Simulation summary

Formula  System  Method  Remark  Shift of the electron barrier (positive if the effective work function rises) [eV]
H on O's site in a stack of monoclinic HfO₂(001) between TaN(001) electrodes  2.3 angstrom from the electrode's outer atomic plane at interface no. 1, bonding partners 2 Hf and 1 Ta, 7.5×10¹³ per square centimetre  PBEsol  one site in one model; the defect moves or rebonds away from this site; includes a wider rearrangement of the stack; another form of the defect shifts it differently; only its sign was checked against measurements  -0.16
O vacancy in an O-enriched stack of amorphous Al₂O₃ between Mo(110) electrodes, 6.2 extra O per nm²  1.2 angstrom from the electrode's outer atomic plane at interface no. 1, bonding partners 1 Al and 3 Mo, 8.9×10¹³ per square centimetre  HSE06  one site in one model; only its sign was checked against measurements  -0.03